rev-vdW-DF2//r2SCAN+rVV10 gives tricarbonyl(trimethylenemethane)ruthenium adsorbed on a full inhibitor layer of benzotriazole (bound by benzotriazole + OH* → C6H4N3* + H2O; 2.1 per nm²) on a-SiO2 (4.1 OH/nm²) (surface cell area 1.45 nm²) (remark: not checked against measurements; one patch of a glass that a learned potential made; the slab has a lower form) a molecular adsorption energy (negative if bound) of -0.71 eV.